Computed values

According to rev-vdW-DF2, the band of the bend of OH bonded to Si (mixed with the Si-O stretch of OH bonded to Si; motion of the slab's own bonds; the lower in wavenumber of 2 such; 4 modes per cell) at the reacting site after the step O-MoOCl3* + H2O → O-MoOCl2(OH)* + HCl (earlier: MoOCl4 binds at O-H and loses Cl as HCl) on α-cristobalite SiO2(101) with a single-silanol density of 4.9 nm⁻² (1.6 nm² cell) (remark: such values missed their lab check in r2SCAN+rVV10; the product may have lower forms) has an intensity-weighted band center in the harmonic approximation of 958 cm^-1.